Simulation summary

Crystal; Space group; Method; Remark; Energy relative to the rock-salt phase [meV atom⁻¹]
SrTe; F-43m; PET-MAD-S 1.6 (machine-learned potential); -; 347.7
SrO; Pm-3m; WC; doubtful: it includes the strain energy of another functional's geometry; 371.9